The (10-10) surface of PdNi [P-3m1] (9.2 Å film) was studied in GGA-PBEsol, where its E_surf equals 1.6 J m⁻².